DFT results

A neutral Pd-on-Pt antisite defect ($\mathrm{Pd_{Pt}}$) in orthorhombic Mg2 Pd1 Pt1 [Cmmm] (32-atom cell) was studied in r2SCAN, where its mean radial displacement of the defect's first coordination shell (positive outward) equals 0.004 Å and its largest displacement of a host atom equals 0.011 Å.

A neutral vacant Cs site ($\mathrm{Va_{Cs}}$) in monoclinic Cl4 Cs1 K2 Rb1 [P2/m] (32-atom cell) was studied in r2SCAN, where its mean radial displacement of the defect's first coordination shell (positive outward) equals 0.122 Å and its largest displacement of a host atom equals 0.161 Å.

Within r2SCAN, a neutral vacant O site ($\mathrm{Va_{O}}$) (site 4 of 7) in monoclinic H2 O13 Ti6 [C2/m] (42-atom cell) is found to have a mean radial displacement of the defect's first coordination shell (positive outward) of 0.409 Å and a largest displacement of a host atom of 0.480 Å.

Within r2SCAN, a neutral vacant Ni site ($\mathrm{Va_{Ni}}$) (site 2 of 2) in rhombohedral F3 Li1 Ni1 [R$\bar{3}$] (40-atom cell) is found to have a mean radial displacement of the defect's first coordination shell (positive outward) of 0.111 Å and a largest displacement of a host atom of 0.236 Å.

A neutral In vacancy in Ni4AgIn [F-43m] (24-atom cell) was studied in r2SCAN (remark: not the ground state; doubtful), where its mean radial displacement of the defect's first coordination shell (positive outward) equals -0.033 Å and its largest displacement of a host atom equals 0.218 Å.

Within r2SCAN, a neutral Au-on-Sn antisite defect ($\mathrm{Au_{Sn}}$) (4-fold site) in rhombohedral Au1 Pd6 Sn12 [R$\bar{3}$] (38-atom cell) is found to have a mean radial displacement of the defect's first coordination shell (positive outward) of 0.107 Å and a largest displacement of a host atom of 0.308 Å.

A neutral vacant Al site ($\mathrm{Va_{Al}}$) in tetragonal Al1 Mg3 Pd4 [I4/mmm] (32-atom cell) was studied in r2SCAN, where its mean radial displacement of the defect's first coordination shell (positive outward) equals 0.005 Å and its largest displacement of a host atom equals 0.049 Å.

Within r2SCAN, a neutral Rh-on-Cu antisite (next to 8 Cu, 2 Pd and 2 Rh) in RhPdCu6 [P4/mmm] (32-atom cell) is found to have a mean radial displacement of the defect's first coordination shell (positive outward) of 0.023 Å and a largest displacement of a host atom of 0.053 Å.

Within r2SCAN, a neutral vacant K site ($\mathrm{Va_{K}}$) (site 2 of 2) in trigonal K3 Nb2 O9 Ti1 [P$\bar{3}$m1] (30-atom cell) is found to have a mean radial displacement of the defect's first coordination shell (positive outward) of 0.011 Å and a largest displacement of a host atom of 0.163 Å.

Within PBEsol, a neutral vacant Fe site ($\mathrm{Va_{Fe}}$) (next to 4 Fe and 4 Mn) in tetragonal Co1 Fe3 Mn1 [I4mm] (25-atom cell) is found to have a mean radial displacement of the defect's first coordination shell (positive outward) of -0.092 Å and a largest displacement of a host atom of 0.103 Å.

A neutral Ca-on-Ba antisite defect ($\mathrm{Ca_{Ba}}$) in cubic Ba1 Ca3 Pd1 [Pm$\bar{3}$m] (35-atom cell) was studied in r2SCAN, where its mean radial displacement of the defect's first coordination shell (positive outward) equals -0.091 Å and its largest displacement of a host atom equals 0.096 Å.

Within r2SCAN, a neutral Sc-on-Ir antisite defect ($\mathrm{Sc_{Ir}}$) in Cu3Au-type ScIr$_{3}$ (32-atom cell) is found to have a mean radial displacement of the defect's first coordination shell (positive outward) of 0.046 Å and a largest displacement of a host atom of 0.119 Å.

Within r2SCAN, a neutral vacant Te site ($\mathrm{Va_{Te}}$) (site 1 of 3) in triclinic Sb1 Sc5 Te5 [P$\bar{1}$] (33-atom cell) is found to have a mean radial displacement of the defect's first coordination shell (positive outward) of 0.347 Å and a largest displacement of a host atom of 0.363 Å.

Within r2SCAN, a neutral vacant N site ($\mathrm{Va_{N}}$) (next to 1 Ga and 3 In) in hexagonal Al1 Ga1 In1 N3 [P6$_{3}$mc] (48-atom cell) is found to have a mean radial displacement of the defect's first coordination shell (positive outward) of -0.055 Å and a largest displacement of a host atom of 0.227 Å.

Within r2SCAN, a neutral Zr-on-Pt antisite defect ($\mathrm{Zr_{Pt}}$) (next to 4 Pt, 7 Zn and 1 Zr) in monoclinic Pt6 Zn5 Zr1 [C2/m] (36-atom cell) is found to have a mean radial displacement of the defect's first coordination shell (positive outward) of 0.058 Å and a largest displacement of a host atom of 0.190 Å.

A neutral Ge-on-Cu antisite defect ($\mathrm{Ge_{Cu}}$) (8-fold site) in tetragonal Al1 Ca2 Cu3 Ge4 [P$\bar{4}$m2] (30-atom cell) was studied in r2SCAN (remark: doubtful: the result may have an error that comes from the set-up or the analysis), where its mean radial displacement of the defect's first coordination shell (positive outward) equals 0.054 Å.

Within r2SCAN, a neutral vacant Ba site ($\mathrm{Va_{Ba}}$) in cubic Ba1 Ge1 Mg1 [P2$_{1}$3] (24-atom cell) is found to have a mean radial displacement of the defect's first coordination shell (positive outward) of -0.007 Å and a largest displacement of a host atom of 0.254 Å.

Within r2SCAN, a neutral vacant Mg site ($\mathrm{Va_{Mg}}$) (14-fold site) in tetragonal Mg2 Pd1 [I4$_{1}$/amd] (48-atom cell) is found to have a mean radial displacement of the defect's first coordination shell (positive outward) of 0.000 Å and a largest displacement of a host atom of 0.164 Å.

Within r2SCAN, a neutral vacant Si site ($\mathrm{Va_{Si}}$) in orthorhombic Cu2 Sc1 Si1 [Cmcm] (32-atom cell) is found to have a mean radial displacement of the defect's first coordination shell (positive outward) of -0.044 Å and a largest displacement of a host atom of 0.165 Å.

Within r2SCAN, a neutral Nb-on-Ti antisite defect ($\mathrm{Nb_{Ti}}$) in cubic Mo2 Nb1 Ti1 [F$\bar{4}$3m] (32-atom cell) is found to have a mean radial displacement of the defect's first coordination shell (positive outward) of -0.004 Å and a largest displacement of a host atom of 0.030 Å.

Within r2SCAN, a neutral Te-on-Zn antisite (site 7 of 7) in Zn7S6Te [R3m] (42-atom cell) is found to have a mean radial displacement of the defect's first coordination shell (positive outward) of 0.248 Å and a largest displacement of a host atom of 0.815 Å.

Within r2SCAN, a neutral vacant Pt site ($\mathrm{Va_{Pt}}$) (site 1 of 3) in rhombohedral Cu3 Pt5 [R$\bar{3}$m] (32-atom cell) is found to have a mean radial displacement of the defect's first coordination shell (positive outward) of -0.046 Å and a largest displacement of a host atom of 0.058 Å.

A neutral vacant N site ($\mathrm{Va_{N}}$) (site 7 of 7) in monoclinic Al1 In2 N7 Sc4 [Cm] (42-atom cell) was studied in r2SCAN, where its mean radial displacement of the defect's first coordination shell (positive outward) equals 0.055 Å and its largest displacement of a host atom equals 0.249 Å.

Within r2SCAN, a neutral vacant Mg site ($\mathrm{Va_{Mg}}$) in hexagonal Ca2 Mg6 Y1 [P6/mmm] (27-atom cell) is found to have a mean radial displacement of the defect's first coordination shell (positive outward) of 0.003 Å and a largest displacement of a host atom of 0.093 Å.

A neutral vacant Gd site ($\mathrm{Va_{Gd}}$) (site 1 of 4) in triclinic Gd2 Ge2 O7 [P1] (44-atom cell) was studied in PBEsol, where its mean radial displacement of the defect's first coordination shell (positive outward) equals 0.157 Å and its largest displacement of a host atom equals 0.574 Å.

A neutral Ni-on-Al antisite defect ($\mathrm{Ni_{Al}}$) in cubic Al1 Ni4 U1 [F$\bar{4}$3m] (24-atom cell) was studied in r2SCAN, where its mean radial displacement of the defect's first coordination shell (positive outward) equals -0.015 Å and its largest displacement of a host atom equals 0.137 Å.

Within r2SCAN, a neutral vacant Mo site ($\mathrm{Va_{Mo}}$) in tetragonal Mo1 O6 W1 [P4mm] (32-atom cell) (remark: doubtful: the cell's symmetry or starting geometry may have kept it from a lower structure) is found to have a mean radial displacement of the defect's first coordination shell (positive outward) of -0.400 Å and a largest displacement of a host atom of 1.691 Å.

Within r2SCAN, a neutral Zn-on-vanadium antisite defect ($\mathrm{Zn_{V}}$) in cubic Ru2 V1 Zn1 [Fm$\bar{3}$m] (32-atom cell) is found to have a mean radial displacement of the defect's first coordination shell (positive outward) of 0.007 Å and a largest displacement of a host atom of 0.007 Å.

A neutral Gd-on-Sr antisite defect ($\mathrm{Gd_{Sr}}$) in cubic Gd2 O4 Sr1 [Fd$\bar{3}$m] (28-atom cell) was studied in PBEsol, where its mean radial displacement of the defect's first coordination shell (positive outward) equals -0.145 Å and its largest displacement of a host atom equals 0.146 Å.

A neutral Bi vacancy (next to 5 O) in AgBi2O3F [P21/m] (28-atom cell) was studied in r2SCAN, where its mean radial displacement of the defect's first coordination shell (positive outward) equals 0.246 Å and its largest displacement of a host atom equals 0.431 Å.

Within r2SCAN, a neutral Pt-on-Ti antisite defect ($\mathrm{Pt_{Ti}}$) (15-fold site) in hexagonal Pt3 Ti5 [P6$_{3}$/mcm] (32-atom cell) is found to have a mean radial displacement of the defect's first coordination shell (positive outward) of -0.001 Å and a largest displacement of a host atom of 0.098 Å.

Within r2SCAN, a neutral vacant O site ($\mathrm{Va_{O}}$) (site 12 of 12) in triclinic Bi3 Fe3 O12 Pb1 Ti1 [P1] (40-atom cell) (remark: not the ground state; doubtful: the result may have an error that comes from the set-up or the analysis) is found to have a mean radial displacement of the defect's first coordination shell (positive outward) of 0.158 Å.